Calculated properties

Compound & Space group & Case & Theory & Remark & ⁸⁹Y hyperfine A-tensor eigenvalue of smallest magnitude [MHz] & Yttrium-89 principal hyperfine coupling of intermediate magnitude [MHz] & Largest-magnitude principal value of the ⁸⁹Y hyperfine tensor [MHz] \\
\hline
cubic yttrium(III) oxide & #206 & Ge–Al complex (GeY–AlY), charge 0, spin 1/2, on the Y site with 6 O at a mean 2.28 Å and the Y site with 6 O at a mean 2.28 Å, about C1 symmetry, nucleus: Y with 6 O at 2.25 to 2.37 Å, 3.79 Å from the atom with the most spin & DFT-HSE06 & this charge is never the stable one; the isotropic part lacks core polarization & -6.25 & -6.29 & -8.60 \\